Formula & Symmetry & System & Theory & Average volume per atom [Å^3/atom] \\
\hline
In$_{2}$GaSb$_{3}$ & P3m1, #156 & +3% biaxial strain in the (10-10) plane & PBEsol & 33.9 \\